DFT results

r2SCAN+rVV10 gives francium mercury telluride (Fr2HgTe2) [C2/m] an electrons per atom (filled shells, Hg 5d) of 9.9, a band centre from the valence band top (filled shells, Hg 5d) of -6.76 eV, an electrons per atom (filled shells, Te 5s) of 1.9, a band centre from the valence band top (filled shells, Te 5s) of -9.96 eV, an electrons per atom (filled shells, Te 5p) of 5.0 and a band centre from the valence band top (filled shells, Te 5p) of -1.02 eV.
DFT-r2SCAN gives La3Pt4Ga4 intermetallic [Immm] an electrons per atom (filled shells, Ga 4s) of 1.1, a band centre from the Fermi level (filled shells, Ga 4s) of -6.61 eV, an electrons per atom (filled shells, Ga 4p) of 2.1 and a band centre from the Fermi level (filled shells, Ga 4p) of -3.13 eV.
r2SCAN+U predicts that NaGdCoWO6 [P2_1] has an electrons per atom (filled shells, W 5d) of 3.0, a band centre from the valence band top (filled shells, W 5d) of -4.95 eV, an electrons per atom (filled shells, O 2p) of 5.0 and a band centre from the valence band top (filled shells, O 2p) of -3.03 eV.
r2SCAN+rVV10 gives C13H22O4 [P-1] an electrons per atom (filled shells, C 2p) of 2.8, a band centre from the valence band top (filled shells, C 2p) of -4.33 eV, an electrons per atom (filled shells, H 1s) of 0.7, a band centre from the valence band top (filled shells, H 1s) of -4.42 eV, an electrons per atom (filled shells, O 2p) of 4.5 and a band centre from the valence band top (filled shells, O 2p) of -3.64 eV.
DFT-r2SCAN gives Sr2Au4In3Al [P-4m2] an electrons per atom (filled shells, Au 5d) of 9.6, a band centre from the Fermi level (filled shells, Au 5d) of -4.91 eV, an electrons per atom (filled shells, In 5s) of 1.4, a band centre from the Fermi level (filled shells, In 5s) of -5.66 eV, an electrons per atom (filled shells, In 5p) of 2.5 and a band centre from the Fermi level (filled shells, In 5p) of -2.79 eV.
DFT-r2SCAN predicts that Ca2Ni4GeSi [P-3m1] has an electrons per atom (filled shells, Si 3p) of 3.5 and a band centre from the Fermi level (filled shells, Si 3p) of -3.51 eV.
r2SCAN+rVV10 predicts that palladium telluride (Pd3Te8) [R-3] has an electrons per atom (filled shells, Pd 4d) of 9.2, a band centre from the Fermi level (filled shells, Pd 4d) of -3.66 eV, an electrons per atom (filled shells, Te 5s) of 1.9, a band centre from the Fermi level (filled shells, Te 5s) of -11.77 eV, an electrons per atom (filled shells, Te 5p) of 4.1 and a band centre from the Fermi level (filled shells, Te 5p) of -3.65 eV.
DFT-r2SCAN gives calcium platinum germanide (Ca5Pt2Ge) [I4/mcm] an electrons per atom (filled shells, Pt 5d) of 9.5, a band centre from the Fermi level (filled shells, Pt 5d) of -3.22 eV, an electrons per atom (filled shells, Ge 4s) of 1.8, a band centre from the Fermi level (filled shells, Ge 4s) of -8.03 eV, an electrons per atom (filled shells, Ge 4p) of 4.2 and a band centre from the Fermi level (filled shells, Ge 4p) of -1.66 eV.
r2SCAN+rVV10 predicts that cesium cadmium plutonium telluride (CsCdPuTe3) [Cmcm] has an electrons per atom (filled shells, Cs 5p) of 6.0, a band centre from the valence band top (filled shells, Cs 5p) of -8.88 eV, an electrons per atom (filled shells, Cd 4d) of 10, a band centre from the valence band top (filled shells, Cd 4d) of -8.92 eV, an electrons per atom (filled shells, Pu 6d) of 2.2 and an electrons per atom (filled shells, Pu 5f) of 5.4.
DFT-r2SCAN gives Zn3SnF8 [Cm] an electrons per atom (filled shells, F 2p) of 5.7 and a band centre from the valence band top (filled shells, F 2p) of -3.57 eV.
r2SCAN+rVV10 gives C5H8ClN5O6 [P-1] an electrons per atom (filled shells, C 2p) of 2.1, a band centre from the valence band top (filled shells, C 2p) of -6.58 eV, an electrons per atom (filled shells, H 1s) of 0.5, a band centre from the valence band top (filled shells, H 1s) of -8.49 eV, an electrons per atom (filled shells, O 2p) of 4.7 and a band centre from the valence band top (filled shells, O 2p) of -4.23 eV.
r2SCAN+rVV10 gives yttrium indium telluride (Y5In2Te2) [Cmce] an electrons per atom (filled shells, Y 4d) of 2.1, a band centre from the Fermi level (filled shells, Y 4d) of -2.11 eV, an electrons per atom (filled shells, In 5s) of 1.1, a band centre from the Fermi level (filled shells, In 5s) of -5.84 eV, an electrons per atom (filled shells, In 5p) of 2.6 and a band centre from the Fermi level (filled shells, In 5p) of -1.76 eV.
DFT-r2SCAN predicts that ordered YGa0.2Al0.8 [P4/mmm] has an electrons per atom (filled shells, Al 3p) of 2.1 and a band centre from the Fermi level (filled shells, Al 3p) of -2.29 eV.
r2SCAN+rVV10 gives C12H14Br2CuN2 [P2_1/c] an electrons per atom (filled shells, N 2p) of 3.5, a band centre from the valence band top (filled shells, N 2p) of -5.28 eV, an electrons per atom (filled shells, H 1s) of 0.7, a band centre from the valence band top (filled shells, H 1s) of -5.99 eV, an electrons per atom (filled shells, Cu 3d) of 9.4 and a band centre from the valence band top (filled shells, Cu 3d) of -2.29 eV.
DFT-r2SCAN predicts that ScHf2Ni2 [P4/mbm] has an electrons per atom (filled shells, Sc 3d) of 1.8, a band centre from the Fermi level (filled shells, Sc 3d) of -1.51 eV, an electrons per atom (filled shells, Hf 5d) of 3.2, a band centre from the Fermi level (filled shells, Hf 5d) of -2.11 eV, an electrons per atom (filled shells, Ni 3d) of 8.8 and a band centre from the Fermi level (filled shells, Ni 3d) of -2.32 eV.
DFT-r2SCAN gives Ta3MoCo2 [Fmm2] an electrons per atom (filled shells, Ta 5d) of 4.0, a band centre from the Fermi level (filled shells, Ta 5d) of -2.40 eV, an electrons per atom (filled shells, Mo 4d) of 5.3, a band centre from the Fermi level (filled shells, Mo 4d) of -2.33 eV, an electrons per atom (filled shells, Co 3d) of 7.8 and a band centre from the Fermi level (filled shells, Co 3d) of -2.28 eV.
r2SCAN+U predicts that nickel palladium plutonium oxide (NiPdPuO6) [P-31c] has an electrons per atom (filled shells, Ni 3d) of 8.1, a band centre from the valence band top (filled shells, Ni 3d) of -3.16 eV, an electrons per atom (filled shells, Pd 4d) of 7.9, a band centre from the valence band top (filled shells, Pd 4d) of -4.38 eV, an electrons per atom (filled shells, Pu 6d) of 1.5 and a band centre from the valence band top (filled shells, Pu 6d) of -4.32 eV.
DFT-r2SCAN gives strontium silver aluminum sulfide (SrAg2AlS4) [I222] an electrons per atom (filled shells, Ag 4d) of 9.7, a band centre from the Fermi level (filled shells, Ag 4d) of -3.89 eV, an electrons per atom (filled shells, Al 3p) of 1.7, an electrons per atom (filled shells, S 3p) of 4.9 and a band centre from the Fermi level (filled shells, S 3p) of -2.77 eV.
r2SCAN+rVV10 predicts that Hf4Fe2Bi5 [P2/m] has an electrons per atom (filled shells, Hf 5d) of 3.0, a band centre from the Fermi level (filled shells, Hf 5d) of -2.42 eV, an electrons per atom (filled shells, Fe 3d) of 6.9, a band centre from the Fermi level (filled shells, Fe 3d) of -2.19 eV, an electrons per atom (filled shells, Bi 6s) of 1.8 and a band centre from the Fermi level (filled shells, Bi 6s) of -10.89 eV.
DFT-r2SCAN gives scandium gallium germanide (Sc3Ga2Ge3) [I4cm] an electrons per atom (filled shells, Sc 3d) of 2.0, a band centre from the Fermi level (filled shells, Sc 3d) of -2.12 eV, an electrons per atom (filled shells, Ga 4s) of 1.2, a band centre from the Fermi level (filled shells, Ga 4s) of -6.60 eV, an electrons per atom (filled shells, Ga 4p) of 2.2 and a band centre from the Fermi level (filled shells, Ga 4p) of -3.91 eV.
DFT-r2SCAN gives RbTh2(PO4)3 [C2/c] an electrons per atom (filled shells, P 3p) of 1.0, a band centre from the valence band top (filled shells, P 3p) of -4.88 eV, an electrons per atom (filled shells, O 2p) of 4.9 and a band centre from the valence band top (filled shells, O 2p) of -2.55 eV.
DFT-r2SCAN predicts that YIrAl4 intermetallic [Pmma] has an electrons per atom (filled shells, Y 4d) of 2.2, a band centre from the Fermi level (filled shells, Y 4d) of -2.92 eV, an electrons per atom (filled shells, Ir 5d) of 8.2, a band centre from the Fermi level (filled shells, Ir 5d) of -4.18 eV, an electrons per atom (filled shells, Al 3p) of 2.2 and a band centre from the Fermi level (filled shells, Al 3p) of -4.13 eV.
r2SCAN+rVV10 gives C15H14N2OS [P-1] an electrons per atom (filled shells, C 2p) of 2.8, a band centre from the valence band top (filled shells, C 2p) of -4.84 eV, an electrons per atom (filled shells, H 1s) of 0.7, a band centre from the valence band top (filled shells, H 1s) of -5.76 eV, an electrons per atom (filled shells, O 2p) of 4.6 and a band centre from the valence band top (filled shells, O 2p) of -3.33 eV.
DFT-r2SCAN gives Sc6Zn5Sn intermetallic [Cmmm] an electrons per atom (filled shells, Sn 5p) of 3.6 and a band centre from the Fermi level (filled shells, Sn 5p) of -2.79 eV.